DFT results

VIr6Rh (P4/mmm), neutral vanadium-on-iridium antisite (next to 8 Ir, 2 Rh and 2 V), supercell size: 32 atoms, reference: pure elements
functional: HSE
remark: doubtful: it includes the strain energy of another functional's geometry
defect formation enthalpy ΔHf: -1.27 eV

L12 TaIr3(311) surface, 7.0 Å thick film
functional: LDA
work function: 4.49 eV

MoCuAl2 (P4/mmm)
functional: LDA
electronic density of states near the Fermi level (within about 0.4 eV): 0.570 states/eV per atom
highest spin moment of any atom: 0.000 Bohr magnetons

MgScPd6 (P4/mmm), neutral palladium-on-magnesium antisite, supercell size: 32 atoms, reference: pure elements
functional: MACE-MPA-0 (machine-learned potential)
defect formation enthalpy ΔHf: 1.87 eV

Zr3Ti4NiSi8 (Pm), neutral titanium vacancy (7-fold site), calculated in a cell of 32 atoms
functional: GGA-PBEsol
electronic density of states near the Fermi level (within about 0.4 eV): 0.533 states/eV per atom

NaBiZr2O6 (R3), lead replacing bismuth, substituted fraction x = 1/4
functional: HSE
unit-cell parameter a: 5.706 angstrom
c: 14.42 angstrom
mean distance between the dopant and its 6 nearest neighbours: 2.375 angstrom
relative change in volume per atom: -0.619 %

rock-salt uranium antimonide(110) surface, 8.6 Å thick film
functional: PBEsol+SOC
specific surface energy: 1.36 J m⁻²

Sr3Pd8Au (C2/m), neutral strontium-on-palladium antisite (7-fold site), supercell size: 36 atoms, reference: pure elements
functional: GAM
remark: doubtful: it includes the strain energy of another functional's geometry
defect formation enthalpy ΔHf: 1.85 eV